Ge3NaSbTe5 [R3m, no. 160]; r2SCAN+rVV10 shifted to the HSE06 gap; refractive index at long wavelengths 5.30; electronic permittivity 28.1; refractive index at 589 nm 6.43; birefringence at long wavelengths 0.641; birefringence at 589 nm 2.732; onset of direct absorption at 1 per μm 1.22 eV